Simulation summary

- reaction Ta((CH3)3CNH)(NH3)* → Ta((CH3)3CNH)(NH2)* + H* on N-terminated ε-TaN(10-11): optB88-vdW//rev-vdW-DF2 (remark: this method puts whole depositions too far uphill) reaction energy at infinite separation of the adsorbed species -1.52 eV